Calculated properties

polar orthorhombic (Pca21) Hf0.5Zr0.5O2 with Mg on 3.12% of the cation sites and compensating vacancies on 1.56% of the O sites, clamped to the polar phase's (001) plane at -3% biaxial strain, in its own lowest orientation, one quasi-random Zr16Hf15MgO63 cell / DFT-r2SCAN (remark: not checked against measurements) / ΔE vs. polar Pca21 film: -59.4 meV per formula unit